First-principles data

crystal  case  method  Si-Ge bond distance (bond to the leaving group) [Å]  magnitude of the imaginary frequency ν‡ [cm⁻¹]
fifth transition state in the aqueous cleavage of the Si-Ge bond of Si(OH)F2-GeH3 (a cluster model of SiGe) by HF2⁻  3 further explicit waters, etchant at 1 mol/L, associative path; at this point: H transfer  B3LYP-D4/C-PCM  5.207  539